## gas-phase ligand-exchange reaction MoO2F2 + Al(C2H5)3 → MoO2(C2H5)F + Al(C2H5)2F
collision theory for hard spheres 5 Å across results
remark: not checked against measurements; no saddle was found, and the real rate may be far lower
log10 k∞ at 100 °C (upper limit, k∞ in cm³ molecule⁻¹ s⁻¹): -9.6
log10 k∞ at 200 °C (upper limit, k∞ in cm³ molecule⁻¹ s⁻¹): -9.5
log10 k∞ at 300 °C (upper limit, k∞ in cm³ molecule⁻¹ s⁻¹): -9.5
log10 k∞ at 400 °C (upper limit, k∞ in cm³ molecule⁻¹ s⁻¹): -9.4

## amorphous In-Ga-Zn oxide (In:Ga:Zn = 2:1:3), H atom (neighbours Zn at 1.83 Å (which has 4 O), Zn at 1.88 Å (4 O); nearest O at 2.20 and 2.26 Å) with the most spin in its sphere at interstitial H (charge 0; as H on metal; nearest metals Zn at 1.8 Å, Zn at 1.9 Å, Zn at 2.6 Å, Ga at 2.6 Å and Zn at 3.0 Å)
LAK on r2SCAN geometries results
remark: a learned potential made the glass; the structure isn't a minimum in HSE06; this form is never the stable one in HSE06
A_iso(¹H): 929 MHz
¹H hyperfine coupling tensor principal component (smallest in magnitude): 927 MHz
¹H hyperfine coupling tensor principal component (intermediate in magnitude): 929 MHz
¹H hyperfine coupling tensor principal component (largest in magnitude): 930 MHz

## gas-phase reaction GaH2(NMe2) → GaH(NMe2) + H
a collision-limit estimate on PBE0-D3(BJ) results
remark: not checked against measurements
upper-limit estimate of log10(k∞ / s⁻¹) at T = 200 °C: -19.3
upper-limit estimate of log10(k∞ / s⁻¹) at T = 300 °C: -13.0
upper-limit estimate of log10(k∞ / s⁻¹) at T = 400 °C: -8.5

## α-quartz SiO2 (P3221), C–O complex (C_{Si}–O_{i}), charge -1, spin 1/2, about C1 symmetry, nucleus: Si with 4 O at 1.58 to 1.63 Å, 3.59 Å from the atom with the most spin
DD-PBE0 on HSE06 geometries results
remark: this charge is never the stable one
N↑ − N↓ in the atom's Voronoi cell: 0.001 electrons